Computed values

Within r²SCAN, margarosanite (PbCa2Si3O9) is found to have a highest longitudinal-optic (LO) polar mode frequency of 1072 cm^-1.

Within r²SCAN+U and HSE06, NiAg2F4 (Pbam, no. 55) is found to have a highest longitudinal-optic (LO) polar mode frequency of 464 cm^-1.

Hf7CeO16 (P1, no. 1) was studied in r²SCAN, where its highest longitudinal-optic (LO) polar mode frequency equals 768 cm^-1.

Within r²SCAN+U and HSE06, InScMnF6 (P312, no. 149) is found to have a highest longitudinal-optic (LO) polar mode frequency of 540 cm^-1.

Within r²SCAN, SrVO6P (P21/c, no. 14) is found to have a highest longitudinal-optic (LO) polar mode frequency of 1168 cm^-1.

Hf3CeO8 (P-1, no. 2) was studied in r²SCAN, where its highest longitudinal-optic (LO) polar mode frequency equals 743 cm^-1.

Within r²SCAN, LS2 (Ccc2, no. 37) is found to have a highest longitudinal-optic (LO) polar mode frequency of 1265 cm^-1.

Within r²SCAN, zirconium(IV) fluoride (P42/m, no. 84) is found to have a highest longitudinal-optic (LO) polar mode frequency of 644 cm^-1.

CaSO4·2H2O (C2/c, no. 15) was studied in r²SCAN and r²SCAN+rVV10, where its highest longitudinal-optic (LO) polar mode frequency equals 3688 cm^-1.

Within r²SCAN, Al2Si2O7 (C2/m) is found to have a highest longitudinal-optic (LO) polar mode frequency of 1354 cm^-1.

Within r²SCAN, BiGeSbO6 (P-31c, no. 163) is found to have a highest longitudinal-optic (LO) polar mode frequency of 701 cm^-1.

lithium tetrafluoroaurate (C2/c, no. 15) was studied in r²SCAN, where its highest longitudinal-optic (LO) polar mode frequency equals 642 cm^-1.